Computed values

a-Al₂O₃ (7.2 OH/nm²), Al atom (in C6H19AlN3; bonded to 3 N, and to O of the surface) of reacted Al(NMe2)3 (turned into C6H19AlN3 (with H from the slab, on Al and O)), adsorbate coverage of 0.90 per nm² by r²SCAN on r²SCAN+rVV10 geometries (remark: one small patch, and a learned potential made the glass; the surface is metastable, as it has a lower form; other products may be lower) => ground-state partial charge on Al from Bader analysis 2.42 e, QTAIM charge of Al in the presence of the core hole, including the hole's charge 2.77 e, gain in QTAIM electron population of the adsorbate due to the core hole (exaggerates the charge transfer) 0.20
2H-AlN, O interstitial, q = -2 by r²SCAN => mean Bader charge on 2 Al atoms at 4.1 Å from the defect centre 2.39 e